First-principles data

Compound  System  Method  Remark  Result
a-SiO2/a-InGaZnO4 stack (model 2)  Cu on Ga's site with added H (charge -1; 3.7 Å into the amorphous InGaZnO4 from the interface; nearest its centre are Cu at 1.0 Å, H at 1.0 Å and O at 1.9 Å) in a stack  PBEsol on HSE06 geometries  atoms' shifts narrowly missed their lab check; one small model of the interface; includes a wider rearrangement of the stack; a lower structure may be missing  initial-state O 1s binding-energy shift caused by the defect (one atom 3.4 Å from the defect's centre) -0.16 eV; initial-state Ga 2p binding-energy shift caused by the defect (one atom 3.5 Å from the defect's centre) 0.18 eV; initial-state O 1s binding-energy shift caused by the defect (one atom 3.7 Å from the defect's centre) 0.18 eV; initial-state O 1s binding-energy shift caused by the defect (one atom 3.9 Å from the defect's centre) 0.32 eV; initial-state Ga 2p binding-energy shift caused by the defect (one atom 3.9 Å from the defect's centre) -0.06 eV
Si4O5N2 on (001)-oriented Si  O vacancy with added H (charge 0; spin moment 1 μB; 0.3 Å into the amorphous Si4O5N2 from the interface; nearest its centre are H at 0.3 Å, Si at 1.5 Å and Si at 2.1 Å) in a stack  PBEsol on HSE06 geometries  atoms' shifts narrowly missed their lab check; one small model of the interface  initial-state O 1s binding-energy shift caused by the defect (one atom 3.3 Å from the defect's centre) -0.01 eV; initial-state Si 2p binding-energy shift caused by the defect (one atom 3.5 Å from the defect's centre) 0.05 eV; initial-state Si 2p binding-energy shift caused by the defect (one atom 3.6 Å from the defect's centre) 0.10 eV; initial-state O 1s binding-energy shift caused by the defect (one atom 3.6 Å from the defect's centre) 0.08 eV; initial-state Si 2p binding-energy shift caused by the defect (one atom 3.7 Å from the defect's centre, the lower in value of 2 sorts there) -0.03 eV; initial-state Si 2p binding-energy shift caused by the defect (mean over 2 atoms 3.7 Å from the defect's centre, the higher in value of 2 sorts there) 0.06 eV
orthorhombic Hf0.5Zr0.5O2(100) on amorphous SiO2  O vacancy with added 2 H (charge +4; 0.4 Å into the amorphous SiO2 from the interface; nearest its centre are O at 0.6 Å, H at 1.2 Å and Si at 1.2 Å) in a stack  PBEsol on HSE06 geometries  atoms' shifts narrowly missed their lab check; one small model of the interface; the alloy is an ordered stand-in; the passivant doesn't stay bonded at the defect  initial-state O 1s binding-energy shift caused by the defect (one atom 0.6 Å from the defect's centre) 2.40 eV; initial-state Si 2p binding-energy shift caused by the defect (one atom 1.2 Å from the defect's centre) 1.49 eV; initial-state O 1s binding-energy shift caused by the defect (one atom 2.0 Å from the defect's centre) 1.15 eV; initial-state O 1s binding-energy shift caused by the defect (mean over 2 atoms 2.4 Å from the defect's centre) 1.19 eV; initial-state Zr 3d binding-energy shift caused by the defect (one atom 2.6 Å from the defect's centre) 1.30 eV; initial-state Hf 4f binding-energy shift caused by the defect (one atom 2.7 Å from the defect's centre) 0.86 eV
SiO2 on (001)-oriented Si  Si dangling bond (backed by three O) with added OH (charge 0; 2.6 Å into the amorphous SiO2 from the interface; nearest its centre are O at 0.5 Å, H at 1.0 Å and Si at 1.3 Å) in a stack  PBEsol on HSE06 geometries  atoms' shifts narrowly missed their lab check; one small model of the interface  initial-state O 1s binding-energy shift caused by the defect (one atom 3.4 Å from the defect's centre) -0.11 eV; initial-state O 1s binding-energy shift caused by the defect (one atom 3.5 Å from the defect's centre) 0.06 eV; initial-state Si 2p binding-energy shift caused by the defect (one atom 3.5 Å from the defect's centre) 0.05 eV; initial-state Si 2p binding-energy shift caused by the defect (one atom 3.6 Å from the defect's centre) 0.08 eV; initial-state O 1s binding-energy shift caused by the defect (one atom 3.6 Å from the defect's centre) 0.05 eV; initial-state O 1s binding-energy shift caused by the defect (one atom 3.7 Å from the defect's centre) -0.09 eV
4H-SiC with a nitrided SiO2 dielectric on its polar faces  interstitial H (charge -1; 2.1 Å into the amorphous SiO2 from the interface at the Si face (0001) of 4H-SiC; nearest its centre are H at 0.0 Å, Si at 1.5 Å and H at 1.9 Å) in a stack  PBEsol on HSE06 geometries  atoms' shifts narrowly missed their lab check; one small model of the interface  initial-state O 1s binding-energy shift caused by the defect (one atom 3.6 Å from the defect's centre) -0.43 eV; initial-state C 1s binding-energy shift caused by the defect (one atom 3.7 Å from the defect's centre) -0.51 eV; initial-state Si 2p binding-energy shift caused by the defect (one atom 3.8 Å from the defect's centre) -0.40 eV
a-HfO2/ML-WS2  O vacancy (charge 0; 4.2 Å into the amorphous HfO2 from the interface; nearest its centre are Hf at 2.0 Å, O at 2.1 Å and Hf at 2.1 Å) in a stack  PBEsol on HSE06+D3(BJ) geometries  atoms' shifts narrowly missed their lab check; one small model of the interface  initial-state O 1s binding-energy shift caused by the defect (one atom 3.6 Å from the defect's centre) 0.01 eV
a-HfO2/ML-MoS2  O dangling bond (backed by three Hf) (charge -1; 1.5 Å into the amorphous HfO2 from the interface; nearest its centre are O at 0.0 Å, Hf at 2.1 Å and Hf at 2.2 Å) in a stack  PBEsol on HSE06+D3(BJ) geometries  atoms' shifts narrowly missed their lab check; one small model of the interface  initial-state O 1s binding-energy shift caused by the defect (one atom 0.0 Å from the defect's centre) -1.48 eV; initial-state Hf 4f binding-energy shift caused by the defect (one atom 2.1 Å from the defect's centre) -0.34 eV; initial-state Hf 4f binding-energy shift caused by the defect (one atom 2.2 Å from the defect's centre, the lower in value of 2 sorts there) -0.33 eV; initial-state Hf 4f binding-energy shift caused by the defect (one atom 2.2 Å from the defect's centre, the higher in value of 2 sorts there) -0.25 eV; initial-state O 1s binding-energy shift caused by the defect (one atom 2.4 Å from the defect's centre) -0.20 eV; initial-state O 1s binding-energy shift caused by the defect (one atom 2.6 Å from the defect's centre, the lower in value of 2 sorts there) -0.38 eV
amorphous-Al2O3/β-Ga2O3(-201) stack  O vacancy (charge +2; 3.1 Å into the β-Ga2O3 from the interface; nearest its centre are O at 2.1 Å, Ga at 2.2 Å and Ga at 2.2 Å) in a stack  PBEsol on HSE06 geometries  atoms' shifts narrowly missed their lab check; one small model of the interface; the glass has partly ordered  initial-state O 1s binding-energy shift caused by the defect (one atom 2.9 Å from the defect's centre, the 3rd highest in value of 5 sorts there) 0.77 eV; initial-state O 1s binding-energy shift caused by the defect (one atom 2.9 Å from the defect's centre, the 2nd highest in value of 5 sorts there) 0.84 eV; initial-state O 1s binding-energy shift caused by the defect (one atom 2.9 Å from the defect's centre, the highest in value of 5 sorts there) 0.91 eV; initial-state O 1s binding-energy shift caused by the defect (mean over 2 atoms 3.0 Å from the defect's centre) 0.79 eV; initial-state Ga 2p binding-energy shift caused by the defect (one atom 3.0 Å from the defect's centre) 1.06 eV; initial-state O 1s binding-energy shift caused by the defect (mean over 2 atoms 3.2 Å from the defect's centre) 0.56 eV
Al2O3 on In0.5Ga0.5As(001) with As termination  As dangling bond (backed by one Al, one Ga and one In) (charge +1; 1.1 Å into the In0.5Ga0.5As from the interface; nearest its centre are As at 0.0 Å, Al at 2.5 Å and Ga at 2.5 Å) in a stack  PBEsol on HSE06 geometries  atoms' shifts narrowly missed their lab check; one small model of the interface; the alloy is an ordered stand-in  initial-state O 1s binding-energy shift caused by the defect (mean over 2 atoms 3.6 Å from the defect's centre) 0.20 eV; initial-state As 3d binding-energy shift caused by the defect (one atom 3.8 Å from the defect's centre) 0.15 eV; initial-state O 1s binding-energy shift caused by the defect (one atom 3.9 Å from the defect's centre) 0.13 eV; initial-state Al 2p binding-energy shift caused by the defect (one atom 3.9 Å from the defect's centre) 0.03 eV; initial-state O 1s binding-energy shift caused by the defect (one atom 4.0 Å from the defect's centre) 0.26 eV; initial-state As 3d binding-energy shift caused by the defect (one atom 4.0 Å from the defect's centre) 0.16 eV
a-Al2O3-coated a-InGaZn4O7  O vacancy with added N (charge -1; 5.3 Å into the amorphous Al2O3 from the interface; nearest its centre are N at 0.0 Å, Al at 1.8 Å and Al at 1.8 Å) in a stack  PBEsol on HSE06 geometries  atoms' shifts narrowly missed their lab check; one small model of the interface  initial-state O 1s binding-energy shift caused by the defect (one atom 3.1 Å from the defect's centre) -0.44 eV; initial-state O 1s binding-energy shift caused by the defect (one atom 3.2 Å from the defect's centre) -0.31 eV; initial-state O 1s binding-energy shift caused by the defect (one atom 3.3 Å from the defect's centre) -0.47 eV
o-Hf0.5Zr0.5O2 layer with a TiN(111) electrode on each side  Cl on O's site (1.6 Å into the orthorhombic Hf0.5Zr0.5O2 from the electrode's outer plane that the polarization points towards; nearest its centre are Cl at 0.0 Å, Ti at 2.5 Å and Ti at 2.5 Å) in a stack  PBEsol on r2SCAN geometries  atoms' shifts narrowly missed their lab check; one small model of the interface; includes a wider rearrangement of the stack; atoms move off their sites; the stack's own moments are left out  initial-state O 1s binding-energy shift caused by the defect (one atom 3.0 Å from the defect's centre) 0.00 eV; initial-state O 1s binding-energy shift caused by the defect (mean over 3 atoms 3.1 Å from the defect's centre) 0.02 eV; initial-state O 1s binding-energy shift caused by the defect (one atom 3.2 Å from the defect's centre) -0.09 eV; initial-state N 1s binding-energy shift caused by the defect (one atom 3.2 Å from the defect's centre) 0.01 eV; initial-state N 1s binding-energy shift caused by the defect (one atom 3.3 Å from the defect's centre) 0.06 eV; initial-state N 1s binding-energy shift caused by the defect (one atom 3.4 Å from the defect's centre) 0.09 eV
amorphous Al2O3 on cubic bixbyite In2O3(001)  O vacancy with added Cl (charge +1; 2.5 Å into the bixbyite In2O3 from the interface; nearest its centre are Cl at 0.0 Å, In at 2.4 Å and In at 2.5 Å) in a stack  PBEsol on HSE06 geometries  atoms' shifts narrowly missed their lab check; one small model of the interface; includes a wider rearrangement of the stack  initial-state O 1s binding-energy shift caused by the defect (mean over 3 atoms 3.1 Å from the defect's centre, the lower in value of 2 sorts there) 0.21 eV; initial-state O 1s binding-energy shift caused by the defect (one atom 3.1 Å from the defect's centre, the higher in value of 2 sorts there) 0.27 eV; initial-state O 1s binding-energy shift caused by the defect (one atom 3.3 Å from the defect's centre) 0.17 eV; initial-state O 1s binding-energy shift caused by the defect (one atom 3.4 Å from the defect's centre) 0.17 eV; initial-state In 3d binding-energy shift caused by the defect (mean over 2 atoms 3.6 Å from the defect's centre, the lower in value of 2 sorts there) 0.28 eV; initial-state In 3d binding-energy shift caused by the defect (one atom 3.6 Å from the defect's centre, the higher in value of 2 sorts there) 0.36 eV